amorphous Zn-Zr-Hf-O (cation ratio Zn:Zr:Hf = 69:19:12)
functional: r²SCAN with HSE06's shift
remark: a learned potential made the glass
RI at 633 nm: 2.029

amorphous iron-yttrium-phosphorus (59 at.% Fe, 21 at.% Y and 20 at.% P)
functional: r²SCAN
remark: a learned potential made the glass
mass per unit volume: 5.860 g/cc
average bond distance: 2.761 Å
energy of formation: -0.370 eV per atom

amorphous germanium-arsenic-selenium (34 at.% Ge, 26 at.% As and 40 at.% Se)
functional: r²SCAN+rVV10
remark: a learned potential made the glass
mass per unit volume: 4.670 g/cc
Young's modulus: 26.8 GPa
⟨CN⟩: 2.95
average bond distance: 2.450 Å
energy of formation: -0.0742 eV per atom

amorphous Y-Ta-Zr-O (cation ratio Y:Ta:Zr = 48:26:26)
functional: r²SCAN
remark: a learned potential made the glass
ε(0): 20.8

amorphous cobalt-hafnium-tantalum (81 at.% Co, 10 at.% Hf and 9 at.% Ta)
functional: r²SCAN
remark: a learned potential made the glass
mass per unit volume: 10.92 g/cc
⟨CN⟩: 12.6
average bond distance: 2.606 Å
energy of formation: -0.00569 eV per atom

amorphous Si27Ge25Se30Te18
functional: r²SCAN+rVV10
remark: a learned potential made the glass
mass per unit volume: 4.204 g/cc
Young's modulus: 29.3 GPa
⟨CN⟩: 3.02
average bond distance: 2.456 Å
energy of formation: -0.0851 eV per atom

amorphous La61Hf39 oxynitride with 28% N
functional: r²SCAN with HSE06's shift
remark: a learned potential made the glass
calculated Tauc-plot optical bandgap: 3.34 eV
RI at 633 nm: 2.263

amorphous Si72Al17Sc11 oxynitride with 30% N
functional: r²SCAN
remark: a learned potential made the glass
calculated band gap E_g including band-tail states: 3.15 eV